Computed values

1. Pd2CuGa (#123): DFT-PBEsol (remark: without LO-TO splitting) ω_max(Γ) 232 1/cm
2. Cu2SiS2Se (#44): PET-OMAD-S (machine-learned potential) (remark: without LO-TO splitting) ω_max(Γ) 525 1/cm
3. SrAg2GeS4 (#31): PET-OMat-S+D3(BJ) (machine-learned potential) (remark: doubtful: it relaxed to a cell whose proportions differ from the given one's by over 8%; without LO-TO splitting) ω_max(Γ) 402 1/cm
4. PtAgRu6 (P4/mmm): DFT-PBEsol (remark: without LO-TO splitting) ω_max(Γ) 229 1/cm